DFT results

MoSi2 in I4/mmm, cleavage through a sheet of F on Si sites in the (001) plane, C11b structure, 2.44 F per nm² or 1 per 4 primitive cells of the plane, neutral cell, cut between atomic planes 1.33 Å apart, with Si outermost on both sides by DFT (r2SCAN) (remark: not checked against measurements) => change in the relaxed work of separation per F atom (its segregation energy from the crystal to the new surface, negative if it embrittles) -3.23 eV, relative change in the relaxed work of separation (from the pure crystal's) -25.6 %, relaxed work of separation (both faces together) 3.67 J/m²